DFT results

1. layer of adsorbed NO on Si-terminated HfSi(210) (lattice parameters b < c < a), surface cell area 1.07 nm²: harmonic free energies on rev-vdW-DF2 (remark: not checked against measurements; rough, and ignores reactions) equilibrium adsorbate coverage at 400 °C, p(NO) = 10 Pa 5.6 per nm²
2. layer of N adatoms on C54-TiSi2(131) with Si/Ti termination (lattice constants a < b < c), surface cell area 1.11 nm²: harmonic free energies on optB88-vdW//rev-vdW-DF2 (remark: not checked against measurements; rough, and ignores reactions; a lower bound, as no denser layer was counted) equilibrium adsorbate coverage at 200 °C, p(N2) = 10 Pa 16.3 per nm², equilibrium adsorbate coverage at 300 °C, p(N2) = 10 Pa 16.3 per nm², equilibrium adsorbate coverage at 400 °C, p(N2) = 10 Pa 16.3 per nm²
3. an adlayer of PF3 on Ru(0001), 1.02 nm² cell: harmonic free energies on RPBE//rev-vdW-DF2 (remark: rough, and ignores reactions) equilibrium adsorbate coverage at 200 °C, p(PF3) = 10 Pa 0.0 per nm², equilibrium adsorbate coverage at 300 °C, p(PF3) = 10 Pa 0.0 per nm², equilibrium adsorbate coverage at 400 °C, p(PF3) = 10 Pa 0.0 per nm²
4. atomic I overlayer on the Co-Si co-terminated (110) face of CoSi2, surface cell area 1.21 nm²: harmonic free energies on r2SCAN+rVV10//rev-vdW-DF2 (remark: not checked against measurements; rough, and ignores reactions) equilibrium adsorbate coverage at 400 °C, p(I2) = 10 Pa 6.6 per nm²
5. NH3* adlayer on Si-terminated ZrSi2(021) (cell axes c < a < b), surface cell area 0.92 nm²: harmonic free energies on r2SCAN+rVV10//rev-vdW-DF2 (remark: not checked against measurements; rough, and ignores reactions) equilibrium adsorbate coverage at 200 °C, p(NH3) = 10 Pa 0.0 per nm², equilibrium adsorbate coverage at 300 °C, p(NH3) = 10 Pa 0.0 per nm², equilibrium adsorbate coverage at 400 °C, p(NH3) = 10 Pa 0.0 per nm²
6. an adlayer of atomic Cl on Pt(111), 1.29 nm² cell: harmonic free energies on RPBE//rev-vdW-DF2 (remark: rough, and ignores reactions) equilibrium adsorbate coverage at 200 °C, p(Cl2) = 10 Pa 6.2 per nm², equilibrium adsorbate coverage at 300 °C, p(Cl2) = 10 Pa 6.2 per nm², equilibrium adsorbate coverage at 400 °C, p(Cl2) = 10 Pa 4.7 per nm²
7. an adlayer of NH3 on Si-terminated PtSi(011) (axes b < a < c), 1.58 nm² cell: harmonic free energies on rev-vdW-DF2 (remark: not checked against measurements; rough, and ignores reactions) equilibrium adsorbate coverage at 200 °C, p(NH3) = 10 Pa 0.6 per nm², equilibrium adsorbate coverage at 300 °C, p(NH3) = 10 Pa 0.0 per nm², equilibrium adsorbate coverage at 400 °C, p(NH3) = 10 Pa 0.0 per nm²